## aqueous process yielding Si(OH)2(NH2)(OP(O)(OH)2) + SiH3(OH) from Si(OH)2(NH2)(OSiH3) + H3PO4, 1 molar in pure water, molecules treated as undissociated, explicit solvent omitted
LC-ωPBE-D3(BJ)/SMD//B3LYP-D4 results
remark: checked against only a few measurements
free energy of reaction ΔGr (T = 25 °C): -3.6 kJ/mol

## aqueous reaction HF + H14OSi9 (SMILES O[Si]12[SiH2][SiH]3[SiH2][SiH]([SiH2][SiH]1[SiH2]3)[SiH2]2) → H15FOSi9 (SMILES O[Si]1(F)[SiH2][SiH]2[SiH2][SiH2][SiH2][SiH]([SiH2]2)[SiH2]1), 1 molar in pure water, molecules treated as undissociated, explicit solvent omitted
r2SCAN-D4/SMD//B3LYP-D4 results
remark: checked against only a few measurements; the continuum hydrates HF too weakly
free energy of reaction ΔGr (T = 25 °C): -102.9 kJ/mol

## formation of SiF3(OS(O)2(OH)) and SiH3(NH2) from SiF3(NHSiH3) and H2SO4 in water, 1 molar in pure water, molecules treated as undissociated, explicit solvent omitted
r2SCAN-D4/SMD//B3LYP-D4 results
remark: checked against only a few measurements
free energy of reaction ΔGr (T = 25 °C): 14.8 kJ/mol

## aqueous reaction H2O + SiH3(OSiH3) → SiH3(OH) + SiH3(OH), 1 molar in pure water, molecules treated as undissociated, explicit solvent omitted
LC-ωPBE-D3(BJ)/SMD//B3LYP-D4 results
remark: checked against only a few measurements
free energy of reaction ΔGr (T = 25 °C): 7.9 kJ/mol

## reaction Br2 + SiH2(SiH3)2 → HBr + SiHBr(SiH3)2 in aqueous solution, 1 molar in pure water, molecules treated as undissociated, explicit solvent omitted
ωB97M-V/C-PCM//B3LYP-D4 results
remark: checked against only a few measurements
free energy of reaction ΔGr (T = 25 °C): -189.5 kJ/mol

## reaction SiF4 + H2O2 → HF + SiF3(OOH) in aqueous solution, 1 molar in pure water, molecules treated as undissociated, explicit solvent omitted
PBE0-D3(BJ)/SMD//B3LYP-D4 results
remark: checked against only a few measurements; the continuum hydrates HF too weakly
free energy of reaction ΔGr (T = 25 °C): 53.5 kJ/mol

## the aqueous reaction HF + Si(OSiH3)3(NHSiH3) → SiF(OSiH3)3 + SiH3(NH2), undissociated molecules at 1 mol/L in pure water, no explicit solvent
ωB97M-V/C-PCM//B3LYP-D4 results
remark: checked against only a few measurements
free energy of reaction ΔGr (T = 25 °C): -69.0 kJ/mol

## forward reaction of the aqueous equilibrium HF + [Al(OH)3(NH2)]⁻ ⇌ NH3 + [AlF(OH)3]⁻, 1 molar in pure water, molecules treated as undissociated, explicit solvent omitted
r2SCAN-D4/SMD//B3LYP-D4 results
remark: checked against only a few measurements; the continuum hydrates HF too weakly; continuum solvation is poor at so high a charge
free energy of reaction ΔGr (T = 25 °C): -143.6 kJ/mol

## the aqueous reaction HF + Si(SiH3)4 → SiF(SiH3)3 + SiH4, undissociated molecules at 1 mol/L in pure water, no explicit solvent
ωB97M-V/C-PCM//B3LYP-D4 results
remark: checked against only a few measurements
free energy of reaction ΔGr (T = 25 °C): -79.9 kJ/mol

## the aqueous reaction HF + GeF(SiH3)3 → GeF2(SiH3)2 + SiH4, undissociated molecules at 1 mol/L in pure water, no explicit solvent
ωB97M-V/SMD//B3LYP-D4 results
remark: checked against only a few measurements; the continuum hydrates HF too weakly
free energy of reaction ΔGr (T = 25 °C): -53.7 kJ/mol
change in electronic energy on reaction: -44.2 kJ/mol

## the aqueous reaction HCl + GeH2(GeH3)2 → GeH2Cl(GeH3) + GeH4, undissociated molecules at 1 mol/L in pure water, no explicit solvent
ωB97M-V/C-PCM//B3LYP-D4 results
remark: checked against only a few measurements
free energy of reaction ΔGr (T = 25 °C): -38.0 kJ/mol

## the aqueous reaction SiF3(OSiH3) + NH2OH → SiF3(ONH2) + SiH3(OH), undissociated molecules at 1 mol/L in pure water, no explicit solvent
r2SCAN-D4/SMD//B3LYP-D4 results
remark: checked against only a few measurements
free energy of reaction ΔGr (T = 25 °C): 17.4 kJ/mol

## reaction PH(O)(OCH2CH3)2 + H2O → CH3CH2OH + PH(O)(OH)(OCH2CH3) in aqueous solution, 1 molar in pure water, molecules treated as undissociated, explicit solvent omitted
PBE0-D3(BJ)/SMD//B3LYP-D4 results
remark: checked against only a few measurements
free energy of reaction ΔGr (T = 25 °C): -3.9 kJ/mol

## the aqueous reaction HF + GaCl2(PH2)(H2O) → PH3 + GaFCl2(H2O), undissociated molecules at 1 mol/L in pure water, no explicit solvent
LC-ωPBE-D3(BJ)/SMD//B3LYP-D4 results
remark: checked against only a few measurements; the continuum hydrates HF too weakly
free energy of reaction ΔGr (T = 25 °C): -45.3 kJ/mol

## the aqueous reaction H3PO4 + Al(OH)2(SbH2)(H2O) → P(O)(OH)2(OAl(OH)2(H2O)) + SbH3, undissociated molecules at 1 mol/L in pure water, no explicit solvent
ωB97M-V/SMD//B3LYP-D4 results
remark: checked against only a few measurements
free energy of reaction ΔGr (T = 25 °C): -124.5 kJ/mol
change in electronic energy on reaction: -130.8 kJ/mol

## reaction S(O)2(OH)(OOH) + Si(OH)(SiH3)3 → H2SO4 + Si(OH)(SiH3)2(OSiH3) in aqueous solution, 1 molar in pure water, molecules treated as undissociated, explicit solvent omitted
ωB97M-V/C-PCM//B3LYP-D4 results
remark: checked against only a few measurements
free energy of reaction ΔGr (T = 25 °C): -540.7 kJ/mol

## reaction HCl + GeH2(OH)(SiH3) → H2O + GeH2Cl(SiH3) in aqueous solution, 1 molar in pure water, molecules treated as undissociated, explicit solvent omitted
ωB97M-V/SMD//B3LYP-D4 results
remark: checked against only a few measurements
free energy of reaction ΔGr (T = 25 °C): -53.7 kJ/mol
change in electronic energy on reaction: -69.0 kJ/mol

## reaction CH3C(O)OOH + SiH2(OH)(SiH2SiH3) → CH3COOH + SiH2(OH)(OSiH2SiH3) in aqueous solution, 1 molar in pure water, molecules treated as undissociated, explicit solvent omitted
LC-ωPBE-D3(BJ)/SMD//B3LYP-D4 results
remark: checked against only a few measurements
free energy of reaction ΔGr (T = 25 °C): -516.0 kJ/mol

## reaction HF + SiF2(OH)(OSiH3) → SiH3(OH) + SiF3(OH) in aqueous solution, 1 molar in pure water, molecules treated as undissociated, explicit solvent omitted
r2SCAN-D4/SMD//B3LYP-D4 results
remark: checked against only a few measurements; the continuum hydrates HF too weakly
free energy of reaction ΔGr (T = 25 °C): -22.7 kJ/mol

## HF + Al(OH)2(OAlF2(H2O))(H2O) = AlF3(H2O) + Al(OH)3(H2O) (aqueous, left to right), 1 molar in pure water, molecules treated as undissociated, explicit solvent omitted
DLPNO-CCSD(T)/CBS//B3LYP-D4 plus ωB97M-V/SMD solvation results
remark: checked against only a few measurements; the continuum hydrates HF too weakly
free energy of reaction ΔGr (T = 25 °C): -19.3 kJ/mol

## aqueous process yielding Si(OH)2(GeH3)(OP(O)(OH)2) + GeH4 from H3PO4 + Si(OH)2(GeH3)2, 1 molar in pure water, molecules treated as undissociated, explicit solvent omitted
ωB97M-V/C-PCM//B3LYP-D4 results
remark: checked against only a few measurements
free energy of reaction ΔGr (T = 25 °C): -111.5 kJ/mol

## reaction of Sn(OH)3(NHSn(OH)3) with H2O in water to yield Sn(OH)3(NH2) and Sn(OH)4, 1 molar in pure water, molecules treated as undissociated, explicit solvent omitted
ωB97M-V/C-PCM//B3LYP-D4 results
remark: checked against only a few measurements
free energy of reaction ΔGr (T = 25 °C): -18.8 kJ/mol

## the aqueous reaction HF + Zr(OH)3(OSi(OH)3) → Si(OH)4 + ZrF(OH)3, undissociated molecules at 1 mol/L in pure water, no explicit solvent
DLPNO-CCSD(T)/CBS//B3LYP-D4 plus ωB97M-V/SMD solvation results
remark: checked against only a few measurements; the continuum hydrates HF too weakly
free energy of reaction ΔGr (T = 25 °C): -38.0 kJ/mol

## reaction NH2OH + Si(OH)3(SiH3) → Si(OH)3(ONH2) + SiH4 in aqueous solution, 1 molar in pure water, molecules treated as undissociated, explicit solvent omitted
ωB97M-V/SMD//B3LYP-D4 results
remark: checked against only a few measurements
free energy of reaction ΔGr (T = 25 °C): -115.6 kJ/mol
change in electronic energy on reaction: -112.1 kJ/mol

## reaction H2O2 + Si(OH)3(OSiH3) → Si(OH)3(OOH) + SiH3(OH) in aqueous solution, 1 molar in pure water, molecules treated as undissociated, explicit solvent omitted
PBE0-D3(BJ)/SMD//B3LYP-D4 results
remark: checked against only a few measurements
free energy of reaction ΔGr (T = 25 °C): 30.2 kJ/mol

## aqueous-phase reaction H2O + SiF(NH2)2(N(SiH3)2) → SiF(OH)(NH2)2 + SiH3(NHSiH3), 1 molar in pure water, molecules treated as undissociated, explicit solvent omitted
ωB97M-V/SMD//B3LYP-D4 results
remark: checked against only a few measurements
free energy of reaction ΔGr (T = 25 °C): -40.2 kJ/mol
change in electronic energy on reaction: -21.1 kJ/mol

## the aqueous reaction HF + SiF(OH)2(CH2SiH3) → SiH3(CH3) + SiF2(OH)2, undissociated molecules at 1 mol/L in pure water, no explicit solvent
ωB97M-V/C-PCM//B3LYP-D4 results
remark: checked against only a few measurements
free energy of reaction ΔGr (T = 25 °C): -123.0 kJ/mol

## reaction HF + Ga(OH)2(SbH2)(H2O) → GaF(OH)2(H2O) + SbH3 in aqueous solution, 1 molar in pure water, molecules treated as undissociated, explicit solvent omitted
DLPNO-CCSD(T)/CBS//B3LYP-D4 plus ωB97M-V/SMD solvation results
remark: checked against only a few measurements; the continuum hydrates HF too weakly
free energy of reaction ΔGr (T = 25 °C): -35.7 kJ/mol

## the aqueous reaction SiH2F(GeH3) + H2O2 → SiH2F(OGeH3) + H2O, undissociated molecules at 1 mol/L in pure water, no explicit solvent
PBE0-D3(BJ)/SMD//B3LYP-D4 results
remark: checked against only a few measurements
free energy of reaction ΔGr (T = 25 °C): -443.7 kJ/mol

## the aqueous reaction H2O2 + GeF(SiH3)3 → H2O + GeF(SiH3)2(OSiH3), undissociated molecules at 1 mol/L in pure water, no explicit solvent
LC-ωPBE-D3(BJ)/SMD//B3LYP-D4 results
remark: checked against only a few measurements
free energy of reaction ΔGr (T = 25 °C): -431.5 kJ/mol

## reaction HF + GeF2(GeH3)2 → GeF3(GeH3) + GeH4 in aqueous solution, 1 molar in pure water, molecules treated as undissociated, explicit solvent omitted
LC-ωPBE-D3(BJ)/SMD//B3LYP-D4 results
remark: checked against only a few measurements; the continuum hydrates HF too weakly
free energy of reaction ΔGr (T = 25 °C): -38.8 kJ/mol

## reaction H2O + GeH2(OH)(SiH3) → H2 + GeH(OH)2(SiH3) in aqueous solution, 1 molar in pure water, molecules treated as undissociated, explicit solvent omitted
PBE0-D3(BJ)/SMD//B3LYP-D4 results
remark: checked against only a few measurements
free energy of reaction ΔGr (T = 25 °C): -11.5 kJ/mol